[hybrid DFT (HSE06)] AlK2NaP2 [Ibam]: calculated least direct gap = 2.64 eV
[r²SCAN+U] ferrous oxide [Amm2]: calculated least direct gap = 1.42 eV
[hybrid DFT (HSE06)] samarium(III) oxide [R-3] (remark: 4f levels left out): calculated least direct gap = 5.43 eV [measured: Sm2O3 (cubic, Ia-3): band gap 5.0 eV]
[hybrid DFT (HSE06)] F6HgMg2 [P-31m]: calculated least direct gap = 5.76 eV